DFT results

With GGA-PBE, we obtain for TiF in P63mc (at 10 GPa) a density of states within about 0.2 eV of the Fermi level of 0.509 states/eV per atom, a spin polarisation near the Fermi level of -19.82 % and a largest spin moment on one atom of 0.460 μB.
Calculations on hexagonal SnMoS4 in P-6m2 with r2SCAN+rVV10 yield a volume of 20.2 Å³ per atom.
Calculations on orthorhombic Ba2PbP2 in Cmc21 (keeping the Ba2PbAs2 lattice) with GGA-PBEsol yield a theoretical band gap of 0.26 eV.
With AM05, we obtain for tetragonal Sr2H2ClBr in P4mm ([110], [001] shear strain component = +4.5%) an energy relative to the unstrained cell of 3.075 meV/atom and a shear stress of 1.071 GPa.